[r2SCAN] a Ga vacancy near the interface of SiO2 on the polar faces of GaN, 1.2 Å into the GaN from interface 2, the N face, (000-1), of GaN against SiO2, at a site bonded to 4 N (remark: one site in one model; a metastable level in HSE06; the defect moves or rebonds away from this site; not converged with the cell's size; an unsure charge correction; the same calculation in HSE06 missed its lab check): (-2/-3) charge transition level above the VBM of GaN = 1.59 eV
[TASK] Al vacancy near the interface of pseudomorphic Al0.5Ga0.5N on GaN(0001), 1.6 Å into the Al0.5Ga0.5N from interface 1, the Ga face, (0001), of GaN against Al0.5Ga0.5N, at a site bonded to 4 N (remark: one site in one model; a metastable level in HSE06; a broken-symmetry spin state; the same calculation in HSE06 missed its lab check): (+1/0) charge transition level above the VBM of GaN = 0.01 eV
[TASK] O interstitial near the Al2SiO5/GaN(0001) interface, 5.4 Å into the GaN from interface 2, the N face, (000-1), of GaN against Al2SiO5, bonded to 4 Ga at charge +2, bonded to 3 Ga at charge -2 (remark: one site in one model; a metastable level in HSE06; the same calculation in HSE06 missed its lab check): (0/-1) charge transition level above the VBM of GaN = 2.90 eV, (-1/-2) charge transition level above the VBM of GaN = 1.68 eV
[TASK] an N vacancy with added O near the interface of HfO2 on GaN(0001), 1.5 Å into the GaN from interface 1, the Ga face, (0001), of GaN against HfO2 (remark: one site in one model; a metastable level in HSE06; the same calculation in HSE06 missed its lab check): (+1/0) charge transition level above the VBM of GaN = 3.11 eV